{"compound": "VWIn", "space_group": "P3m1", "method": "MACE-MPA-0 (machine-learned potential)", "lowest optical phonon at the zone centre (negative if imaginary) [cm⁻¹]": 98.87}
{"compound": "C6H10O3", "space_group": "P3_2", "system": "P = 4 GPa", "method": "rVV10", "lowest optical phonon at the zone centre (negative if imaginary) [cm⁻¹]": 47.26}
{"compound": "La4RhAg3", "space_group": "Pmm2", "method": "DFT (PBEsol)", "lowest optical phonon at the zone centre (negative if imaginary) [cm⁻¹]": 22.33}
{"compound": "SrAgGa3", "space_group": "I4mm", "method": "PET-OMat-S (machine-learned potential)", "lowest optical phonon at the zone centre (negative if imaginary) [cm⁻¹]": 58.33}
{"compound": "Y2CuZn4Ga3", "space_group": "P-4m2", "method": "HSE06 hybrid DFT", "lowest optical phonon at the zone centre (negative if imaginary) [cm⁻¹]": 57.89}
{"compound": "MnFe4Co2Pt", "space_group": "I4/mmm", "method": "rVV10", "lowest optical phonon at the zone centre (negative if imaginary) [cm⁻¹]": 84.70}
{"compound": "Zr4PdNi", "space_group": "I422", "method": "EAM (force field)", "lowest optical phonon at the zone centre (negative if imaginary) [cm⁻¹]": 75.66}
{"compound": "BaCu2S2", "space_group": "I4/mmm", "method": "r2SCAN meta-GGA", "remark": "doubtful: the differences between the cells may be largely numerical noise or rounding", "lowest optical phonon at the zone centre (negative if imaginary) [cm⁻¹]": 77.25}